Computed values

Calculations on the initial uptake of tricarbonyl(2,3-dimethylbutadiene)ruthenium after the inhibitor 3-hexyne (100 Pa; a full layer wherever it stays) on bare Ru(0001) vs. methylated amorphous SiO2 standing in for SiOCH, σ(Si-CH3) = 2.8 nm⁻², σ(OH) = 1.4 nm⁻² (precursor gas at 10 Pa) with transition-state theory on rev-vdW-DF2//r2SCAN+rVV10 (no better than guessing on published processes) (remark: this method missed its lab check on sticking probabilities; first steps on ideal surfaces, not a film's selectivity; one patch of a glass that a learned potential made; the limits are for a further step that takes 1 s or no time; the slab may have a lower form; this approach missed its lab check on selectivity; uptake on Ru(0001) is rough; uptake on SiOCH may be too low) yield a lower bound on log10 of the ratio of uptake rates, Ru(0001) to SiOCH, at 250 °C of -10.3, a lower bound on log10 of the ratio of uptake rates, Ru(0001) to SiOCH, at 350 °C of -8.6, an upper bound of log_10(r_Ru(0001)/r_SiOCH), r = uptake rate, at 250 °C of -7.8 and an upper bound of log_10(r_Ru(0001)/r_SiOCH), r = uptake rate, at 350 °C of -6.2.